crystal  symmetry  system  method  remark  result
β-Si3N4(0001) with 6.0 NH2 and 6.0 NH per nm²  -  band of the twist of NH2 bonded to Hf and Si (mixed with the rock of NH2 bonded to Hf and Si; the lower in wavenumber of 2 such; one mode per cell) at the reacting site after the step N-H* + N-HfCl3* → (N)2HfCl2* + HCl (earlier: HfCl4 binds at N-H and loses Cl as HCl), 1.5 nm² cell  GGA-PBEsol  such values missed their lab check in r2SCAN+rVV10; another conformer than in r2SCAN+rVV10; the product may have lower forms  ω_harm 850 cm^-1
amorphous SiO2 with 4.1 OH per nm²  -  band of the O-H stretch of hydrogen-bonded OH bonded to Si (the 3rd highest in wavenumber of 3 such; one mode per cell) at the reacting site after the step O-H* + SiMe3(OEt) → O-SiMe2(OEt)* + CH4, 1.5 nm² cell  GGA-PBEsol  such values missed their lab check in r2SCAN+rVV10; one small patch, and a learned potential made the glass; the product may have lower forms  ω_harm 2847 cm^-1
amorphous InGaZnO4 with 6.9 OH per nm²  -  loss peak (mostly the symmetric C-H stretch of CH3 bonded to C) in the infrared difference spectrum (after less before, reacting groups only, field normal to the surface, 20 cm-1 line width) of the step O-SiH2(NHtBu)* + H2O → O-SiH2(OH)* + tBuNH2 (earlier: SiH2(NHtBu)2 binds at O-H and loses NHtBu as tBuNH2), 1.2 nm² cell  r2SCAN+rVV10  such values missed their lab check in r2SCAN+rVV10; one small patch, and a learned potential made the glass; the product may have lower forms  ω_harm 3021 cm^-1
HfO2  Pca2_1, orthorhombic  Ta–N defect pair (Ta(Hf)–N(O)), charge 0, at a 4-fold site of O, C1 symmetry, local vibrational mode: the only one  PBEsol at r2SCAN's lattice  its lab check passed, but had no case like this; may lie within the host's longitudinal optical band  harmonic vibrational wavenumber 780 cm^-1
fluorite CaF2  -  vacancy–O defect pair (V(F)–O(F)), charge -1, C2v symmetry, local vibrational mode: the highest of 3  RPBE at r2SCAN's lattice  -  harmonic vibrational wavenumber 483 cm^-1
hydroxylated α-Al2O3(1-102), with 4.1 terminal OH and 4.1 bridging OH per nm²  -  band of the bend of OH bonded to three Al (the highest in wavenumber of 4 such; 2 modes per cell) at the reacting site after the step O-H* + SiMe3(NMe2) → O-SiMe3* + HNMe2, 1.2 nm² cell  GGA-PBEsol  such values missed their lab check in r2SCAN+rVV10; the product may have lower forms  intensity-weighted centroid of the harmonic frequencies 1257 cm^-1
zinc-blende GaAs  -  S–As defect pair (S(As)–As(Ga)), charge +1, C3v symmetry, local vibrational mode: the only one, 2-fold degenerate  HSE06 at r2SCAN's lattice  -  harmonic vibrational frequency (64-site supercell, single k-point) 318 cm^-1
zinc-blende InP  F-43m  C on P's site next to Se on P's site, charge 0, Cs symmetry, local vibrational mode: the 3rd highest of 3, mainly a stretch of In-C  RPBE at r2SCAN's lattice  -  harmonic vibrational frequency (64-site supercell, single k-point) 505 cm^-1
C  Fd-3m, cubic  C–Mg defect pair (C(i)–Mg(C)), charge -2, C1 but nearly Cs symmetry, local vibrational mode: the highest of 2 found about its light atoms, mostly of atoms other than the defect's C  HSE06 at r2SCAN's lattice  the defect has a further local mode, which wasn't calculated  harmonic vibrational wavenumber 1646 cm^-1
clean Mo(110)  -  band of the antisymmetric C-H stretch of CH3 bonded to C (mixed with the antisymmetric C-H stretch of CH2 bonded to C and Zn; the 2nd highest in wavenumber of 3 such; one mode per cell) at the reacting site after the step ZnEt2 → ZnEt* + Et*, 1.1 nm² supercell  GGA-PBEsol  such values missed their lab check in r2SCAN+rVV10; the product may have lower forms  ω_harm 3010 cm^-1
Si(111), with one OH on each top Si atom  -  band of the torsion of OH bonded to Si (the higher in wavenumber of 2 such; one mode per cell) at the reacting site after the step O-H* + MoO2Cl2 → O-MoO2Cl* + HCl, 1.2 nm² cell  GGA-PBEsol  an idealized termination; the product may have lower forms  ω_harm 571 cm^-1
HfZrO4  Pc  W on Hf's site next to interstitial O, polar orthorhombic phase, Hf and Zr in alternate (001) planes, charge 0, at a 3-fold site of O, C1 symmetry, local vibrational mode: the highest of 2, mainly a stretch of W-O  RPBE at r2SCAN's lattice  its lab check passed, but had no case like this  harmonic vibrational wavenumber 832 cm^-1
hexagonal GaN  -  N–P defect pair (N(i)–P(N)), charge -1, C1 symmetry, local vibrational mode: the highest of 3 found about its light atoms, shared by the defect's P and N  r²SCAN  -  harmonic vibrational wavenumber 963 cm^-1; harmonic vibrational frequency with the defect's ¹⁴N replaced by ¹⁵N 939 cm^-1
quartz-type GeO2  -  H–vacancy defect pair (H(i)–V(O)), charge -1, C2 symmetry, local vibrational mode: the 3rd highest of 4, mostly of atoms other than the defect's H, in a phonon gap  PBEsol at r2SCAN's lattice  its lab check passed, but had no case like this; the structure may be metastable in r2SCAN  harmonic vibrational wavenumber 395 cm^-1
(0001)-oriented hexagonal La2O3 with a hydroxylated surface (OH coverage: 10.0 nm⁻²)  -  band of the O-H stretch of weakly hydrogen-bonded OH bonded to three La (the lower in wavenumber of 2 such; one mode per cell) at the reacting site before the step O-H* + HfCl4 → O-HfCl3* + HCl, 1.2 nm² supercell  GGA-PBEsol  such values missed their lab check in r2SCAN+rVV10; one of several forms of this termination  ω_harm 3501 cm^-1
wurtzite AlN  P6_3mc, hexagonal  H–C defect pair (H(i)–C(N)), charge +4, C1 symmetry, local vibrational mode: the 2nd highest of 4, a bend or wag of H across its bond to C  PBEsol at r2SCAN's lattice  the structure may be metastable in r2SCAN  harmonic vibrational wavenumber 1289 cm^-1
zinc-blende SiGe  F-43m, cubic  vacancy–C defect pair (V(Si)–C(Si)), an ordered alloy, charge +1, Cs symmetry, local vibrational mode: the 3rd highest of 3  RPBE at r2SCAN's lattice  the cell may be too small; may depend on the cell's size and k-points  harmonic vibrational wavenumber 486 cm^-1
clean Ru(0001)  -  band of the antisymmetric C-H stretch of CH3 bonded to N (the 3rd highest in wavenumber of 3 such; one mode per cell) at the reacting site after the step Ta(NMe2)5 → Ta(NMe2)4* + NMe2*, 1.0 nm² supercell  r2SCAN+rVV10  such values missed their lab check in r2SCAN+rVV10; the product may have lower forms  ω_harm 2923 cm^-1; Morse-corrected vibrational frequency 2786 cm^-1; harmonic frequency of the deuterated isotopologue (D replacing H) 2162 cm^-1
clean Si0.25Ge0.75(001)-2×1  -  band of the antisymmetric As-H stretch of AsH2 bonded to Si (one mode per cell) at the reacting site after the step AsH3(g) → AsH2* + H* (at the two atoms of one dimer (bare Si and bare Si)), 2.5 nm² cell  r2SCAN+rVV10  the product may have lower forms  ω_harm 2147 cm^-1; Morse-corrected vibrational frequency 2067 cm^-1; harmonic frequency of the deuterated isotopologue (D replacing H) 1529 cm^-1
bixbyite In2O3  Ia-3  Ga on In's site next to Si on In's site, charge +1, C1 symmetry, local vibrational mode: the highest of 4 found about its light atoms, mainly a stretch of O-Si  PBEsol at r2SCAN's lattice  its lab check passed, but had no case like this  harmonic vibrational wavenumber 775 cm^-1
hydroxylated monoclinic ZrO2(-111), with 4.5 bridging OH per nm²  -  band of the bend of OH bonded to Hf and Zr (mixed with the Hf-O stretch of OH bonded to Hf and Zr; the lower in wavenumber of 2 such; one mode per cell) at the reacting site after the step O-H* + HfCl4 → O-HfCl3* + HCl, 1.3 nm² cell  r2SCAN+rVV10  such values missed their lab check in r2SCAN+rVV10; the product may have lower forms  ω_harm 486 cm^-1
cubic GaP  -  O–Mg defect pair (O(P)–Mg(Ga)), charge -2, Cs symmetry, local vibrational mode: the highest of 4  r²SCAN  -  harmonic vibrational wavenumber 564 cm^-1; harmonic vibrational frequency (64-site supercell, single k-point) 561 cm^-1; harmonic vibrational frequency with ¹⁸O substituted for ¹⁶O at the defect O atom 536 cm^-1